monoclinic ordered Si<sub>2.5</sub>Ge<sub>0.5</sub>C<sub>2</sub> (No. 8) | DFT (PBE) (remark: doubtful: the cell and its end members may not have kept one structure) | excess enthalpy over a mechanical mixture of Cm Si<sub>3</sub>C<sub>2</sub> and Cm Ge<sub>3</sub>C<sub>2</sub> 54.79 meV atom⁻¹
orthorhombic PdSi<sub>2</sub>Ti (No. 31), (100)-oriented surface, 5.9 Å thick | vdW-DF (remark: doubtful: it includes the strain energy of another functional's geometry) | γ<sub>surf</sub> 1.01 J/m^2
tetragonal Fe<sub>2</sub>MoTi (No. 123) | PET-OMat-S (machine-learned potential) | elastic stiffness coefficient c<sub>44</sub> 105.0 GPa | Poisson's ratio (Hill) 0.307 | polycrystalline longitudinal sound velocity 6.157 km s⁻¹ | transverse acoustic velocity v<sub>T</sub> in polycrystalline form 3.247 km s⁻¹ | θ<sub>D</sub> from the mean sound velocity 461.1 K
Sn2Si3Ge5 (P3m1) | DFT (PBE) | ΔH<sub>f</sub> 0.09 eV/atom